r2SCAN run on tetragonal Ga₂LaNi₂ (I4/mmm) finished: colour CIELAB (L*) = 79, colour CIELAB (a*) = 6, colour CIELAB (b*) = 7, colour CIELAB (C*) = 9
r2SCAN run on W3Mo4 (I4/mmm) finished: colour CIELAB (L*) = 80, colour CIELAB (a*) = 2, colour CIELAB (b*) = 1, colour CIELAB (C*) = 2